With r2SCAN+rVV10, we obtain for neutral cobalt on the antimony site (next to 1 Au, 1 Co and 2 Sb) in Co₃AuSb₁₂ (space group R3̄, no. 148) (periodic cell with 32 atoms) a density of states within about 0.4 eV of the Fermi level of 0.305 states/eV per atom, a spin polarisation near the Fermi level of 8.69 %, a net spin moment of the cell of 3.149 μB and a largest spin moment on one atom of 2.120 μB.